Rb3NdV2O8 (P-3m1) was studied in DFT (r2SCAN), where its energy spacing of the two uppermost valence bands equals 0.00 eV. Hg3TeO6 (Ia-3, no. 206) was studied in DFT (r2SCAN), where its energy spacing of the two uppermost valence bands equals 0.00 eV. ordered K0.5Na0.5MgP (P4mm, no. 99) was studied in DFT (r2SCAN), where its energy spacing of the two uppermost valence bands equals 0.00 eV. KRbGeS3 (C2/m, no. 12) was studied in r²SCAN+rVV10, where its energy spacing of the two uppermost valence bands equals 0.01 eV. C2H6O2N4 (P2_1/c, no. 14) was studied in r²SCAN+rVV10, where its energy spacing of the two uppermost valence bands equals 0.02 eV. Al2GaBiO6 (C2/c, no. 15) was studied in DFT (r2SCAN), where its energy spacing of the two uppermost valence bands equals 0.00 eV. Within DFT (r2SCAN), IrKRb2O6 (Fm-3m, no. 225) is found to have an energy spacing of the two uppermost valence bands of 0.00 eV. Within r²SCAN+rVV10, C5H5N5 (P2_1/c, no. 14) is found to have an energy spacing of the two uppermost valence bands of 0.05 eV. Within r²SCAN+rVV10, AuKPSe2S (C2/m, no. 12) is found to have an energy spacing of the two uppermost valence bands of 0.22 eV. Na4VO5H (Pnma, no. 62) was studied in DFT (r2SCAN), where its energy spacing of the two uppermost valence bands equals 0.00 eV. calcium selenate (I4_1/amd, no. 141) was studied in DFT (r2SCAN), where its energy spacing of the two uppermost valence bands equals 0.01 eV. Ag8Se6S (Pm-3, no. 200) was studied in r²SCAN+rVV10, where its energy spacing of the two uppermost valence bands equals 0.12 eV.